compound	symmetry	system	functional	average DOS within approximately ±0.2 eV of the Fermi level [states/eV per atom]	spin polarization near the Fermi level [%]	largest on-site spin moment [μ_B]
Mn3Co	P4/mmm	(110) surface, 7.9 Å film	DFT (r2SCAN)	0.602	-56.84	4.183